amorphous In-Ga-Zn oxide (In:Ga:Zn = 4:2:3), O atom (bonded to 2 In, 1 Ga and 1 Zn; 2.72 Å from the defect) at an O vacancy holding one H (charge +1; as H on metal; the missing O was bonded to 3 In and 1 Zn; nearest metals In at 2.1 Å, In at 2.3 Å, Zn at 2.3 Å, In at 2.4 Å and Zn at 3.2 Å) by HSE06 on r2SCAN geometries (remark: such values missed their lab check; a learned potential made the glass) -> ¹⁷O quadrupole coupling C_Q (eQV_zz/h) 2.14 MHz
amorphous SiO2 with 4.1 OH per nm², reaction O-H* + Ru(EtCp)(NC4H4) → O-Ru(EtCp)* + pyrrole (Ru(EtCp)(NC4H4) = (ethylcyclopentadienyl)(pyrrolyl)ruthenium) at a full inhibitor layer of acetic acid (bound by AcOH + OH* → C2H3O2* + H2O; 3.4 per nm²), 1.45 nm² cell, gas at 10 Pa by transition-state theory on optB88-vdW//r2SCAN+rVV10 (remark: not checked against measurements; from a constrained structure, not a true saddle; one patch of a glass that a learned potential made; the slab has a lower form; with estimated vibrations) -> Arrhenius activation energy of the surface reaction starting from the adsorbed state at 250 °C 2.24 eV, decadic logarithm of the rate coefficient in s⁻¹ for reaction out of the adsorbed state at 250 °C -9.8, log10 kr (reverse reaction, kr in s⁻¹) at 250 °C 1.3, log10 of the reaction probability per surface collision at 250 °C -19.4